Calculated properties

When CoPd2 (No. 129) is calculated with r2SCAN meta-GGA, the volume is 13.7 Å³ per atom.
We ran r2SCAN meta-GGA on MgTi2ON2 (I4/mmm) and found that its volume is 9.5 Å³ per atom.